Simulation summary

hybrid DFT (HSE06) run on AgTeF5 (space group C2/c) finished: computed energy gap = 2.41 eV
hybrid DFT (HSE06) run on cubic Sr2FePaO6 (space group Fm-3m, no. 225) finished: computed energy gap = 3.60 eV